Ba4AuMnO6 in Cmcm, No. 63 by r2SCAN → maximum spin magnetic moment on a single atom 3.940 μB